r2SCAN+U predicts that F7 Ti2 (I4/mmm, #139) (remark: the magnetic order is undecided) has a magnetic moment per atom of 0.11 μB per atom.
DFT (PBE) gives AlAsO4 (F-43m) a magnetic moment per atom of 0.00 μB per atom.
r2SCAN meta-GGA predicts that β-Ta₂H has a magnetic moment per atom of 0.00 μB per atom.
r2SCAN+U predicts that F5 Mg1 Ni1 (P1̄, #2) has a magnetic moment per atom of 0.00 μB per atom.
r2SCAN+U predicts that Ca2 Fe1 O4 (Pbca, #61) (remark: the magnetic order is undecided) has a magnetic moment per atom of 0.57 μB per atom.
r2SCAN+rVV10 gives Fe2ON (Cm) a magnetic moment per atom of 0.00 μB per atom.
r2SCAN meta-GGA predicts that B3 H1 K1 (I4/mmm, #139) has a magnetic moment per atom of 0.00 μB per atom.
r2SCAN meta-GGA predicts that YbAgSb (Pnma) has a magnetic moment per atom of 0.00 μB per atom.
DFT (PBE) gives C1 F1 Gd3 Se2 (P6₃/mmc, #194) a magnetic moment per atom of 1.00 μB per atom.
r2SCAN+rVV10 predicts that Cl4 Cs2 F2 V1 (C2/m, #12) has a magnetic moment per atom of 0.00 μB per atom.
r2SCAN+U gives Cl3 Cr1 Tl1 (Cc, #9) a magnetic moment per atom of 0.00 μB per atom.
r2SCAN meta-GGA gives Li2NiFeO4 (P2/m) (remark: the magnetic order is undecided) a magnetic moment per atom of 0.75 μB per atom.
DFT (PBEsol) gives I2 Li2 O8 (P1, #1) a magnetic moment per atom of 0.00 μB per atom.
r2SCANh gives SrAl2Te4 (I422) a magnetic moment per atom of 0.00 μB per atom.
r2SCAN meta-GGA predicts that Ni1 Pt1 Si1 (P6̄2m, #189) has a magnetic moment per atom of 0.00 μB per atom.
r2SCAN meta-GGA gives Au1 Cs3 F6 (C2/m, #12) a magnetic moment per atom of 0.00 μB per atom.
r2SCAN+U predicts that F1 O2 V1 (Pmn2₁, #31) has a magnetic moment per atom of 0.00 μB per atom.
r2SCAN+rVV10 gives Cs2 O4 Te1 (Pnma, #62) a magnetic moment per atom of 0.00 μB per atom.
DFT (PBE) predicts that Nb1 S2 Ti1 (P3̄m1, #164) has a magnetic moment per atom of 0.00 μB per atom.
r2SCAN meta-GGA gives fluorite-type MnF₂ a magnetic moment per atom of 0.00 μB per atom.
r2SCAN meta-GGA gives GaTaF6 (P-1) a magnetic moment per atom of 0.25 μB per atom.
r2SCAN meta-GGA predicts that Cd1 Ga2 La2 (P4/mbm, #127) has a magnetic moment per atom of 0.00 μB per atom.
r2SCAN meta-GGA gives As2 Cl1 Na2 Pd4 (R3̄m, #166) a magnetic moment per atom of 0.00 μB per atom.
DFT (PBE) predicts that CdBe4S5 (I-4m2) has a magnetic moment per atom of 0.00 μB per atom.
r2SCAN meta-GGA predicts that Mn1 Ru1 Sn4 (I422, #97) (remark: the magnetic order is undecided) has a magnetic moment per atom of 0.00 μB per atom.
r2SCAN+U gives Fe24 K12 O41 (Cm, #8) (remark: the magnetic order is undecided) a magnetic moment per atom of 0.26 μB per atom.
r2SCAN+rVV10 predicts that Cl4 Zr1 (Pca2₁, #29) has a magnetic moment per atom of 0.00 μB per atom.
HSE06 hybrid DFT predicts that Fe1 Li1 Se2 (I4̄2d, #122) has a magnetic moment per atom of 0.00 μB per atom.
HSE06 hybrid DFT predicts that chalcopyrite LiInS₂ (I4̄2d, #122) has a magnetic moment per atom of 0.00 μB per atom.
r2SCAN meta-GGA predicts that In1 Li1 Te4 Zn2 (I4̄2m, #121) has a magnetic moment per atom of 0.00 μB per atom.
r2SCAN+U predicts that Cl1 Cs1 Mn2 O7 V2 (Pma2, #28) has a magnetic moment per atom of 0.00 μB per atom.
r2SCAN meta-GGA predicts that FeNiAl2 (P4/mmm) has a magnetic moment per atom of 0.00 μB per atom.